DFT results

Q: What does HSE give for Li on Al's site in wurtzite AlN in P63mc (charge 0, spin 1, about Cs symmetry, nucleus: Al with 4 N at 1.87 to 1.91 Å, 1.91 Å from the atom with the most spin)?
A: The quadrupole coupling eQVzz/h of ²⁷Al is 6.19 MHz, the field-gradient asymmetry η is 0.36, the net spin on the atom (in its Voronoi cell) is 0.000 electrons, the net s spin on the atom (in its PAW sphere) is -0.003 electrons, the net p spin on the atom (in its PAW sphere) is -0.004 electrons and the net d spin on the atom (in its PAW sphere) is 0.004 electrons.

Q: What does PBEsol on HSE06 geometries give for substitutional Zn on the Al site complexed with a H interstitial (Zn_Al–H_i) in α-aluminium oxide in R-3c (charge -1, spin 1/2, about C3 symmetry, nucleus: Al with 6 O at 1.85 to 1.98 Å, 3.68 Å from the atom with the most spin, mean of 3 alike) (remark: this charge is never the stable one)?
A: The quadrupole coupling eQVzz/h of ²⁷Al is 1.96 MHz and the net spin on the atom (in its Voronoi cell) is 0.003 electrons.